Simulation summary

According to r2SCAN+rVV10, a single Rh adatom at a B step (with a triangular microfacet) of Cu(111) (remark: the adatom is metastable, as it's lower once it enters or rearranges the surface) has an energy change for attachment to the step from the lower terrace, relative to the terrace site of -1.105 eV.